Formula & System & Functional & Remark & Result \\
\hline
(2×1) Si(100) with Br on every dimer atom, one each & etch step (*Si)2SiBr2 + F(g) → (*Si)SiBr2F + *Si• (F• breaking the Si-Si back bond; once the site has reacted with 1 Br2), 1.18 nm² cell & r2SCAN+rVV10 & includes the strain of a crowded layer; its electronic state is in doubt; one ligand starts as a bridge to another atom; other bonds change too & zero-point contribution to the reaction energy, referenced to the separated reactants and taken to the product 0.06 eV \\
Si(001)-(2×1) with SB steps lacking rebonded edge atoms and H passivation away from the reaction site & reaction Br* + H* → HBr(g) (recombinative desorption) at two neighbouring atoms of a step's edge (Ge-Br and Ge-H), 4.73 nm² cell & r2SCAN+rVV10 & a state with two lone dangling bonds may have a lower, spin-polarized form; its electronic state is in doubt & change in zero-point energy on reaction to the separated products -0.07 eV \\